Simulation summary

r2SCAN meta-GGA predicts that the (100) surface of MgHg2Zn2Te5 in I-4m2 (8.9 Å film) has a surface energy γ of 0.2 J/m2.

HSE06 hybrid DFT gives phosphorus replacing oxygen (site 4 of 4) in TiVO4 in No. 11 (1 of 16 replaced) a theoretical electronic gap between occupied and empty levels of 2.087 eV, a total spin moment per cell of 3 μ_B and a highest spin magnetic moment among all atomic sites of 1.015 μ_B.

DFT (PBEsol) predicts that a neutral vacant indium site (site 1 of 7) in In7P2As2Sb3 in No. 1 (28-atom cell, μi = μi(pure element)) has a formation energy of 2.8 eV.

r2SCAN meta-GGA predicts that a neutral oxygen interstitial in SrMg2Ti2O7 in No. 44 (24-atom simulation cell) has a largest displacement magnitude among host-lattice atoms of 0.951 Å.

rVV10 predicts that ordered Sn0.8Ge0.2Se2 in No. 12 has a bulk modulus of 35 GPa.

r²SCAN+SOC predicts that the (001) facet of Ba3Pd2Zn4 in No. 12 (8.8 Å thick layer) has a surface energy γ of 0.5 J/m2.

r2SCAN meta-GGA gives PdNi5Te3Se5 in No. 8 an atomic volume of 20 Å³ per atom.

GAM gives zinc replacing indium (site 2 of 3) in Ag3CuIn4Te8 in No. 81 (1 of 8 replaced) a theoretical widest gap in the density of states around EF of 0.417 eV and a theoretical electronic gap between occupied and empty levels of 0.000 eV.

PET-MAD-S 1.6 (machine-learned potential) predicts that Fr2Na3Br5 in No. 12 has a lowest q = 0 optical phonon frequency ν_opt (minus sign if imaginary) of 32.42 1/cm.

DFT (PBEsol) predicts that chromium replacing tantalum in KTaO3 in No. 221 (with 25% chromium) has a total spin moment per cell of 0.998 μ_B and a highest spin magnetic moment among all atomic sites of 0.893 μ_B.

HISS+SOC gives the (001) surface of Ba4Bi2S in C2/m (8.4 Å film) a theoretical direct gap Eg,dir of 0.963 eV.

r2SCAN meta-GGA predicts that the (010) surface of ScMoB2 in Amm2 (9.7 Å film) has a WF of 3.6 eV.